DFT results

| crystal | symmetry | theory | remark | E_form [eV atom⁻¹] |
|---|---|---|---|---|
| orthorhombic Pt2FeNi | Imm2, no. 44 | RPA@PBEsol | doubtful: it includes the strain energy of another functional's geometry | -0.15 |